Simulation summary

Ge(100)-(2×1), with one H on each dimer atom, reaction Ge-H* + BCl3 → Ge-Cl* + BHCl2, 1.28 nm² cell by r²SCAN+rVV10 => length of the new Ge-Cl bond in the product 2.19 Å
Si0.5Ge0.5(100)-(2×1), with one Cl on each dimer atom, etch step (*Si)2GeCl2 + HCl(g) → (*Si)GeCl3 + *SiH (HCl breaking the Ge-Si back bond; once the site has reacted with 1 Cl2), at a site where one Ge atom starts bonded to Cl at 2.14, Cl at 2.24, Si at 2.37, Si at 2.46 Å, 1.22 nm² cell by r²SCAN+rVV10 (remark: includes the strain of a crowded layer; one random arrangement of the alloy) => length of the new Ge-Cl bond in the product 2.15 Å, length of the new Si-H bond in the product 1.48 Å